Simulation summary

We ran scalar-relativistic Hartree-Fock on an isolated pair of neutral Co and Ta atoms (lowest electronic state found, relative to the separate atoms) (remark: not checked against measurements) and found that its interaction energy (0.3 Å apart) is 10743.0 eV, its interaction energy (0.35 Å apart) is 7101.8 eV, its interaction energy (0.4 Å apart) is 4784.1 eV, its interaction energy (0.45 Å apart) is 3322.1 eV, its interaction energy (0.5 Å apart) is 2373.3 eV and its interaction energy (0.6 Å apart) is 1274.5 eV.

When the elementary step CH3* → CH2* + H* over Mo(110) in the presence of 7.1 preadsorbed CH3 species per nm² (in-plane cell area 1.12 nm²) is calculated with harmonic transition-state theory on optB88-vdW//rev-vdW-DF2 (remark: the same calculation in rev-vdW-DF2 missed its lab check on clean surfaces' barriers), the log10 of the forward rate constant in s⁻¹ (200 °C) is 7.5, the log10 of the forward rate constant in s⁻¹ (300 °C) is 8.5 and the log10 of the forward rate constant in s⁻¹ (400 °C) is 9.2.